First-principles data

Compound; Symmetry; Theory; Zero-point renormalization of the band gap at fixed lattice parameters (r2SCAN phonons) [meV]; Phonon-induced bandgap shift ΔE_g at T = 300 K (r2SCAN phonons, no thermal expansion) [meV]
cubic BaSnO3; Pm-3m, No. 221; r²SCAN's harmonic phonons; -255; -270